crystal & space group & method & result \\
\hline
AgSiBO$_{4}$ & I$\bar{4}$ & r2SCAN & mean Bader charge on silver atoms 0.71 e; mean Bader charge on silicon atoms 3.34 e; mean Bader charge on boron atoms 2.46 e; mean Bader charge on oxygen atoms -1.63 e \\
La$_{2}$SnSe & Cmcm & r²SCAN+rVV10 & mean Bader charge on lanthanum atoms 1.41 e; mean Bader charge on tin atoms -1.31 e; mean Bader charge on selenium atoms -1.52 e \\
SrAuAl$_{4}$Ge$_{2}$ & R$\bar{3}$m & r2SCAN & mean Bader charge on strontium atoms 1.38 e; mean Bader charge on gold atoms -3.81 e; mean Bader charge on aluminum atoms 1.81 e; mean Bader charge on germanium atoms -2.40 e \\
Ca2BiInO6 & P21/c & r2SCAN & mean Bader charge on calcium atoms 1.61 e; mean Bader charge on bismuth atoms 2.58 e; mean Bader charge on indium atoms 1.98 e; mean Bader charge on oxygen atoms -1.30 e \\
Yb$_{2}$Cr$_{2}$C$_{3}$ & C2/m & r2SCAN & mean Bader charge on ytterbium atoms 1.48 e; mean Bader charge on chromium atoms 1.04 e; mean Bader charge on carbon atoms -1.68 e \\
Li$_{3}$LaI$_{6}$ & C2 & r²SCAN+rVV10 & mean Bader charge on lithium atoms 0.91 e; mean Bader charge on lanthanum atoms 1.88 e; mean Bader charge on iodine atoms -0.77 e \\
CaCu2Au10 & Fmmm & r2SCAN & mean Bader charge on calcium atoms 1.52 e; mean Bader charge on copper atoms 0.33 e; mean Bader charge on gold atoms -0.22 e \\
V$_{4}$GaC$_{3}$ & P6$_{3}$/mmc & r2SCAN & mean Bader charge on vanadium atoms 1.41 e; mean Bader charge on gallium atoms -0.60 e; mean Bader charge on carbon atoms -1.68 e \\